Compound, Space group, System, Theory, Remark, Maximum zone-center phonon frequency (no LO-TO splitting) [cm⁻¹]
ScSnTe, "P4/nmm, no. 129", external pressure of 1 GPa, PET-OMat-S (machine-learned potential), without LO-TO splitting, 196
Ti₃MoSi₂, "Fmm2, no. 42", under uniaxial strain of -1% in the [010] direction, DFT-HSE06, without LO-TO splitting, 469
Mo₂IrSi₃, "P4/mmm, no. 123", under biaxial strain of +2% in the (110) plane, DFT-PBEsol, without LO-TO splitting, 364
BaCa₂PBi, "P4mm, no. 99", -, DFT-r2SCAN, without LO-TO splitting, 316